Computed values

At the HSE06 ΔSCF on r2SCAN+rVV10 geometries level, a surface In atom (bonded to 3 P, and to F of the adsorbate; 0.4 Å below the adsorbate-free surface's top heavy atom; one of 2 alike) beside reacted SF6 (split into F3S (with no bond to the surface), 2 × F (on In) and F (on P)) on pristine InP (110) facet (adsorption density 0.68 nm⁻²) (remark: its lab check passed, but had no case like this; its calibration, in a metal, may not carry over; other products may be lower) shows an In 3d5/2 core-level binding energy (CLBE, from the surface's pre-adsorption vacuum level, aligned to one measured peak) of 449.39 eV.